Nb₃Al (Pm3̄n) | PBEsol + non-self-consistent spin-orbit coupling on rescaled r2SCAN geometries (remark: not checked against measurements) | ballistic conductance per cross-sectional area of the bulk crystal for [101̄] transport at 300 K 0.935 ×10¹⁵ S/m²
Ti (P6₃/mmc) | PBEsol on rescaled r2SCAN geometries (remark: not checked against measurements) | ballistic conductance per cross-sectional area of the bulk crystal for [11̄00] transport at 300 K 0.630 ×10¹⁵ S/m²
PdSi (Pnma) | r2SCAN meta-GGA (remark: not checked against measurements) | ballistic conductance per cross-sectional area of the bulk crystal for [001] transport at 300 K 0.457 ×10¹⁵ S/m²
TaN (Fm3̄m) | PBEsol on rescaled r2SCAN geometries (remark: not checked against measurements) | ballistic conductance per cross-sectional area of the bulk crystal for [11̄0] transport at 300 K 1.67 ×10¹⁵ S/m²
HfSi2 (Cmcm) | PBEsol on rescaled r2SCAN geometries (remark: not checked against measurements) | ballistic conductance per cross-sectional area of the bulk crystal for [001] transport at 300 K 0.422 ×10¹⁵ S/m²
W2N (I41/amd) | r2SCAN meta-GGA (remark: not checked against measurements) | ballistic conductance per cross-sectional area of the bulk crystal for [010] transport at 300 K 0.879 ×10¹⁵ S/m²
AuAl₂ (Fm3̄m) | PBEsol on rescaled r2SCAN geometries (remark: not checked against measurements) | ballistic conductance per cross-sectional area of the bulk crystal for [101̄] transport at 300 K 0.717 ×10¹⁵ S/m²
Al₃Hf (I4/mmm), D022 structure | PBEsol on rescaled r2SCAN geometries (remark: not checked against measurements) | ballistic conductance per cross-sectional area of the bulk crystal for [110] transport at 300 K 0.462 ×10¹⁵ S/m²
PtAl2 (Fm-3m) | PBEsol + non-self-consistent spin-orbit coupling on rescaled r2SCAN geometries (remark: not checked against measurements) | ballistic conductance per cross-sectional area of the bulk crystal for [100] transport at 300 K 0.869 ×10¹⁵ S/m²